| Compound | Space group | Case | Method | Remark | Result |
|---|---|---|---|---|---|
| reaction PtBr(CO)$_{2}$(g) + e⁻ → Pt(CO)$_{2}$⁺(g) + Br(g) + 2e⁻ | - | - | r2SCAN-D4//ωB97X-D3(BJ) | not checked against measurements | thermochemical threshold E$_{th}$(0 K) 11.17 eV |
| Se–Rh pair (neutral atoms, isolated) | - | lowest electronic state found, unrestricted calculation | scalar-relativistic r2SCAN | - | twice the total spin projection (2S_z) at 1.4 Å 3; twice the total spin projection (2S_z) at 1.5 Å 1; twice the total spin projection (2S_z) at 1.6 Å 1; twice the total spin projection (2S_z) at 1.8 Å 3; twice the total spin projection (2S_z) at 2 Å 3 |
| periclase (magnesium monoxide) | - | substitutional Na impurity at the Mg site complexed with a substitutional B impurity at the Mg site, charge 0, Cs symmetry, local vibrational mode: the 3rd highest of 4, mostly of atoms other than the defect's B and Na | PBEsol at r2SCAN's lattice | its lab check passed, but had no case like this | ω$_{harm}$ 835 cm⁻¹ |
| 6-atom Nb cluster on the bare TiN(100) surface | - | unreacted adsorbed state | DFT-PBEsol | the same calculation in r2SCAN+rVV10 missed its lab check; a larger cell may hold a lower, longer shape | energy of the heaped or upright form less the flat-lying form 1.69 eV |
| 3C-carborundum | - | substitutional Cr impurity at the C site, charge state +1, 3 unpaired electrons, off-site Cr resembling a vacancy-interstitial pair, free-carrier scattering neglected, defect concentration 1 × 10²⁰ cm⁻³ | r2SCAN + T-matrix and Boltzmann transport | this method missed its lab check on dopants that give free carriers; leaves out scattering by the defect's spin or reorientation; may not be converged in the phonon mesh | LTC at 300 K with the defect modelled solely by its mass difference ΔM 288 W m⁻¹ K⁻¹ |
| a-InGaZnO$_{4}$ cooled at a rate of 3 × 10¹² K/s | - | Zn atom (bonded to 4 O; 2.73 Å from the defect) at an O vacancy holding one H (charge -1; as H on metal; the missing O was bonded to 2 In and 1 Zn; nearest metals In at 1.8 Å, In at 1.8 Å, Zn at 2.0 Å, Ga at 3.0 Å and Ga at 3.4 Å) | DFT (r2SCAN) | such values missed their lab check; a learned potential made the glass; metals trap two of the electrons, and in HSE06 such forms are almost never as stable as charge +1 | ⁶⁷Zn quadrupolar coupling constant C_Q 34.6 MHz; electric field gradient asymmetry parameter 0.62 |
| scission of SiH$_{2}$CH$_{2}$CHCH$_{2}$* into SiHCH$_{2}$CHCH$_{2}$* and H* on the (011) face of PtSi terminated by Si (axes b < a < c) | - | - | harmonic transition-state theory on r2SCAN+rVV10//rev-vdW-DF2 | the same calculation in rev-vdW-DF2 missed its lab check on barriers | log10 of the forward rate constant in s⁻¹ at 200 °C 11.0; log10 of the forward rate constant in s⁻¹ at 300 °C 11.3; log10 of the forward rate constant in s⁻¹ at 400 °C 11.5; log₁₀(k_−1/s⁻¹), reverse step, per site with θ = 1 for each reacting adsorbate, T = 300 °C 5.6 |
| H$_{2}$O/a-HfO$_{2}$, clean amorphous surface | - | intact molecule, surface coverage 0.84 nm^-2 | ωB97M-V//r2SCAN+rVV10 | not checked against measurements; one small patch, and a learned potential made the glass; at best metastable, as a reacted form is lower in r2SCAN+rVV10 | binding energy to the surface (negative if bound) -1.73 eV |
| amorphous In-Ga oxide (In:Ga = 1:2) | - | 13 non-hydroxyl O atoms (those within 4 Å of the defect) at interstitial H (charge -1; as a hydroxyl; nearest metals Ga at 2.5 Å, In at 2.6 Å, Ga at 2.7 Å, In at 2.7 Å and In at 3.5 Å) | DFT (r2SCAN) | not checked against measurements; a learned potential made the glass; metals trap two of the electrons, and in HSE06 such forms are almost never as stable as charge +1; includes a lasting rearrangement of the glass; without the cell's charged background, about 0.2 eV higher per unit of positive charge | initial-state contribution to the mean oxygen 1s binding-energy shift from the same atoms in the absence of the defect -0.04 eV |
| an isolated pair of neutral Na and Te atoms | - | lowest electronic state found, relative to the separate atoms | scalar-relativistic CCSD(T) | not checked against measurements; the basis may hold a barely bound electron too tightly | potential energy of interaction with the atoms 0.2 Å apart 10212.8 eV; potential energy of interaction with the atoms 0.4 Å apart 2076.6 eV |
| m-phase HfO$_{2}$(010) film between TiN(001) contacts with 3.7 added oxygen atoms per square nanometer | - | N atom (bonded to 5 Ti at 2.02 to 2.13 Å; 2.7 Å from the defect's centre; 2.3 Å into the electrode from the electrode's outer plane) at Si on Ti's site (0.4 Å outside the electrode's outer plane) in a stack | LAK ΔSCF on r2SCAN geometries | atoms' shifts narrowly missed their lab check; one small model of the interface | N 1s binding energy relative to the Fermi level, calibrated to one measured line 396.51 eV; shift in the nitrogen 1s binding energy from its average in the interior of the electrode in the structure without the defect -0.58 eV |
| vapor-phase SiF$_{2}$ insertion into a bond of ZrCl$_{4}$ producing Zr(SiClF$_{2}$)Cl$_{3}$ | - | - | PW6B95-D3(BJ) on a saddle from the learned potential OrbMol-v2 | not checked against measurements; DFT didn't confirm this saddle | ΔE$_{el}$(separated reactants → TS) for step 2 of 2 on the singlet potential energy surface -36.8 kJ mol⁻¹ |
| gas-phase reaction SiCl3(CH2CH2CH3) + Si(O)(OSiH3)3 → SiCl3(CH2CHCH3) + Si(OH)(OSiH3)3 | - | second reactant: a molecular model of a non-bridging oxygen, which is an Si-O radical; surface modeled: silica | ωB97X-D3(BJ) | - | reaction entropy change ΔS at 298 K and a pressure of 1 bar 18.4 J/(mol K); zero-point vibrational energy contribution to the heat of reaction -8.1 kJ mol⁻¹ |
| amorphous indium gallium oxide with an atomic In:Ga ratio of 1:5 | - | Ga atom (neighbours O at 1.78, 1.84 and 1.87 Å; nearest metal In at 2.67 Å; 2.27 Å from the defect) at an O vacancy holding one H (charge 0; as H on metal; the missing O was bonded to 1 In and 2 Ga; nearest metals In at 1.9 Å, Ga at 2.0 Å, Ga at 2.3 Å, Ga at 3.2 Å and Ga at 3.6 Å) | DFT (r2SCAN) | not checked against measurements; a learned potential made the glass; this method's Ga and In couplings were 30 to 70% too small in two measured radicals; the isotropic part lacks core polarization; this form is never the stable one in HSE06 | isotropic hyperfine parameter for ⁶⁹Ga 1114 MHz; smallest-magnitude principal value of the ⁶⁹Ga hyperfine tensor 1052 MHz; principal ⁶⁹Ga hyperfine coupling constant of intermediate magnitude 1053 MHz; ⁶⁹Ga HFC tensor principal value of greatest magnitude 1237 MHz |
| gas-phase ligand-exchange reaction ZrCl$_{4}$ + AlH(CH$_{3}$)$_{2}$ → ZrHCl$_{3}$ + Al(CH$_{3}$)$_{2}$Cl | - | - | r2SCAN-D4//ωB97X-D3(BJ) | not checked against measurements | ΔH$_{r}$(T = 298 K) 30.6 kJ mol⁻¹ |
| amorphous SiBCN with 8% H (modelled as Si28B24N54C8H10) | - | one Kr atom | transition-state theory on r2SCAN on r2SCAN+rVV10 geometries | not checked against measurements; the glass is a bond-switching model; may hold only below about 10^5 Pa; uncertain by an order of magnitude or more; a real film may be far more permeable | base-10 logarithm of the dilute-gas permeability P in mol/(m s Pa) at 25 °C, median across 5 cells -57.2 |
| bare RuAl(110) | - | Cl atom (bonded to Al and 2 Ru of the surface; one of 2 alike) of reacted SnCl4 (split into Cl2Sn (on Ru) and 2 × Cl (on Al and Ru)), coverage 1.00 per nm² | r2SCAN+rVV10 | other products may be lower | interatomic distance of the Cl-Al bond (adsorbate to substrate) 2.40 Å; shortest Cl(adsorbate)–Ru(surface) bond length 2.47 Å; d$_{max}$(Cl–Ru_surf) 2.49 Å; height along the surface normal, measured from the adsorbate-free slab's topmost heavy atom 1.9 Å |
| β-Si$_{3}$N$_{4}$(0001) terminated with 6.0 NH$_{2}$ and 6.0 NH groups per nm² | - | reaction N-H* + RuCp2 → N-Ru(C5H5)* + CpH (first ligand exchange), 1.50 nm² simulation cell | r2SCAN+rVV10 | this method missed its lab check on barriers | barrier height referenced to the adsorbed state 2.60 eV; TS energy vs. separated reactants 2.02 eV; barrier for the back reaction of the adsorbed products 0.60 eV; ΔE‡_overall, largest rise from any state to a subsequent one, desorption step included 3.30 eV |
| Y$_{3}$Ni$_{6}$Al$_{2}$ | Im$\bar{3}$m | r2SCAN-relaxed structure | PBEsol + Boltzmann transport with a constant relaxation time | the same calculation in r2SCAN missed its lab check on Hall coefficients for a constant mean free path; the mean Hall coefficient's sign depends on the scattering that is assumed | ordinary Hall effect (OHE) coefficient at 295 K (weak field, negative for electrons) -0.726 ×10⁻¹⁰ m³/C |
| vacancy-compensated antipolar Pbca-ZrO$_{2}$ (3.12 cation% Al, 3.12 cation% Ga, 1.56% of O sites vacant) | - | zero stress, one Zr$_{30}$AlGaO$_{63}$ special quasirandom structure (SQS) | r2SCAN+rVV10 | - | effective coordination number of oxygen 3.3; average bond length of O 2.128 Å |
| gaseous ZnEt(tBu)⁺ | - | doublet, cation of: (tert-butyl)(ethyl)zinc | ωB97X-D3(BJ) | - | stockholder (Hirshfeld) charge on Zn 0.59 e; Hirshfeld fragment charge of C2H5 0.02 e; net charge on the tert-butyl ligand from Hirshfeld population analysis 0.39 e; Hirshfeld spin on Zn 0.10; Hirshfeld spin pop. on Et 0.18; Hirshfeld spin population on the tert-butyl ligand 0.73 |
| hydroxylated ZrO$_{2}$($\bar{1}$11) in the monoclinic phase, with 4.5 bridging OH/nm² | - | HfCl4 adsorbed on a full inhibitor layer of butanethiol (bound by BuSH + OH* → C4H9S* + H2O; 3.0 per nm²), less one molecule per cell,, 1.33 nm² supercell, gas pressure 10 Pa | transition-state theory on r2SCAN+rVV10 | not checked against measurements; with estimated vibrations | log10(equilibrium coverage) of the molecularly adsorbed species at 250 °C, as a fraction of sites and with reactions neglected 0.0 |
| NH$_{2}$/H-terminated AlN(10$\bar{1}$0), with one NH$_{2}$ per surface Al and one H per surface N | - | reaction N-AlMe(OiPr)* + NH3 → N-Al(NH2)(OiPr)* + CH4 (co-reactant's ligand exchange; following N-H* + AlMe2(OiPr) → N-AlMe(OiPr)* + CH4; the grafted Al is bonded to one N and one NH2 of the surface), 0.93 nm² simulation cell | ωB97M-V//r2SCAN+rVV10 | r2SCAN+rVV10 missed its lab check on barriers; a lower path may exist | barrier height referenced to the adsorbed state 2.33 eV; TS energy vs. separated reactants 1.93 eV; barrier for the back reaction of the adsorbed products 2.43 eV |
| cubic SrTiO3 | Pm-3m | C on Ti's site | hybrid DFT (HSE06) | - | lowest thermodynamically stable charge state 0.00 e |